Compound & Space group & System & Method & Remark & Result \\
\hline
Pd1 Se1 Te1 & P21/m, no. 11 & - & HLE17 & - & density of states within about 0.2 eV of the Fermi level 0.486 states/eV per atom \\
Ca1 In2 La1 Pt4 (11-20) & P-6m2, no. 187 & 6.9 Å film & HISS & doubtful & density of states within about 0.2 eV of the Fermi level 0.272 states/eV per atom \\
Al2 Ba1 Sn2 & P4/nmm, no. 129 & - & DFT-PBEsol & doubtful & density of states within about 0.2 eV of the Fermi level 0.388 states/eV per atom \\
LaCu2F6 & C2/m & (110) surface, 14.7 Å film & WC & - & density of states within about 0.2 eV of the Fermi level 0.415 states/eV per atom; spin polarisation near the Fermi level -99.99 %; largest spin moment on one atom 0.423 μB \\
Ag1 La2 Ni1 Zn1 (0 0 1) & P21/m, no. 11 & 6.9 Å film & SG4 & - & density of states within about 0.2 eV of the Fermi level 0.905 states/eV per atom \\
Si1 Ti1 Zr1 (1 0 0) & P4/nmm, no. 129 & 3.8 Å film & DFT-r2SCAN & - & density of states within about 0.2 eV of the Fermi level 1.464 states/eV per atom \\
Co1 Rh1 Sc1 Si2 (1 0 0) & I-4m2, no. 119 & 7.7 Å film & DFT-PBEsol & - & density of states within about 0.2 eV of the Fermi level 0.627 states/eV per atom \\
Co2 Y3 Zn1 (1 1 0) & P4/mmm, no. 123 & 4.7 Å film & DFT-r2SCAN & - & density of states within about 0.2 eV of the Fermi level 0.849 states/eV per atom; spin polarisation near the Fermi level -33.56 %; largest spin moment on one atom 1.314 μB \\
MgHf4In5 & P4/mmm & (101) surface, 9.2 Å film & DFT-PBEsol & - & density of states within about 0.2 eV of the Fermi level 0.727 states/eV per atom \\
Pd1 Ru1 Ti4 & P4/mmm, no. 123 & - & DFT-r2SCAN & - & density of states within about 0.2 eV of the Fermi level 0.662 states/eV per atom \\
Ca6 Ir1 Sr2 (1 1 1) & Fm-3m, no. 225 & 13.0 Å film & DFT-r2SCAN & doubtful & density of states within about 0.2 eV of the Fermi level 0.835 states/eV per atom \\
Ag2 Cu4 Pt1 (11-20) & R3m, no. 160 & 6.8 Å film & rev-vdW-DF2 & - & density of states within about 0.2 eV of the Fermi level 0.423 states/eV per atom \\
Al5 Ni4 Ru1 & P4/mmm, no. 123 & - & GAM & - & density of states within about 0.2 eV of the Fermi level 0.476 states/eV per atom \\
Ca1 La1 O4 & Cm, no. 8 & - & DFT-PBEsol & - & density of states within about 0.2 eV of the Fermi level 0.995 states/eV per atom \\
Cr1 Rh3 (1 0 0) & I4/mmm, no. 139 & 3.7 Å film & TASK & doubtful & density of states within about 0.2 eV of the Fermi level 0.906 states/eV per atom; spin polarisation near the Fermi level 64.63 %; largest spin moment on one atom 3.308 μB \\
Pd5 Sn1 & C2/m, no. 12 & - & HSEsol & - & density of states within about 0.2 eV of the Fermi level 0.377 states/eV per atom \\
Au4 Nb1 & I4/m, no. 87 & - & r2SCAN+D3(BJ)+SOC & - & density of states within about 0.2 eV of the Fermi level 0.799 states/eV per atom \\
La2 Pd1 Zn1 (1 0 0) & P21/m, no. 11 & 11.1 Å film & r2SCAN+SOC & - & density of states within about 0.2 eV of the Fermi level 1.064 states/eV per atom \\
Si1 Ti2 (10-10) & P-62m, no. 189 & 11.8 Å film & DFT (LDA) & - & density of states within about 0.2 eV of the Fermi level 0.980 states/eV per atom \\
Ba2 Cu4 Zn5 (1 0 0) & C2/m, no. 12 & 10.2 Å film & r2SCAN+SOC & - & density of states within about 0.2 eV of the Fermi level 0.428 states/eV per atom \\
Ir2 Ru1 Si2 (10-11) & P-3m1, no. 164 & 11.4 Å film & OFR2 & - & density of states within about 0.2 eV of the Fermi level 0.602 states/eV per atom \\
MgCuSb & P63mc & (10-10) surface, 15.0 Å film & MS0 & - & density of states within about 0.2 eV of the Fermi level 0.186 states/eV per atom \\
Mo1 Ni4 (1 0 0) & I4/m, no. 87 & 5.7 Å film & DFT-HSE06 & - & density of states within about 0.2 eV of the Fermi level 0.688 states/eV per atom \\
B2 Fe2 La3 N3 & I4/mmm, no. 139 & - & r2SCAN+rVV10 & - & density of states within about 0.2 eV of the Fermi level 0.288 states/eV per atom; spin polarisation near the Fermi level -5.67 %; largest spin moment on one atom 2.117 μB \\
Ag1 Co1 Cu1 & C2/m, no. 12 & - & r2SCAN+rVV10 & - & density of states within about 0.2 eV of the Fermi level 0.521 states/eV per atom; spin polarisation near the Fermi level -52.90 %; largest spin moment on one atom 1.958 μB \\
Al3 Ga2 Mg3 Pd1 (10-10) & P-62m, no. 189 & 5.9 Å film & HLE17 & - & density of states within about 0.2 eV of the Fermi level 0.443 states/eV per atom \\
Rh2ZnIn2 & P4/mbm & (100) surface, 9.8 Å film & vdW-DF2 & - & density of states within about 0.2 eV of the Fermi level 0.575 states/eV per atom \\
PtAg3 & R-3m & - & DFT-PBEsol & - & density of states within about 0.2 eV of the Fermi level 0.331 states/eV per atom; mean Fermi velocity 9.719 10⁵ m/s; shear modulus (Hill average) 49.90 GPa; Young's modulus (Hill average) 135.3 GPa; elastic constant C11 262.4 GPa; elastic constant C12 121.8 GPa \\
Sc2AsSb & P4/mmm & (110) surface, 16.9 Å film & DFT-PBEsol & - & density of states within about 0.2 eV of the Fermi level 0.122 states/eV per atom \\
Ge1 Ni3 & I4/mmm, no. 139 & - & DFT-PBEsol & - & density of states within about 0.2 eV of the Fermi level 0.676 states/eV per atom; mean Fermi velocity 3.591 10⁵ m/s \\
Ga2 Mg3 Rh1 (0 0 1) & Immm, no. 71 & 7.7 Å film & DFT-r2SCAN & - & density of states within about 0.2 eV of the Fermi level 0.504 states/eV per atom \\
TaNb3Ru4 & P4/mmm & (110) surface, 10.7 Å film & r2SCAN+SOC & - & density of states within about 0.2 eV of the Fermi level 0.910 states/eV per atom \\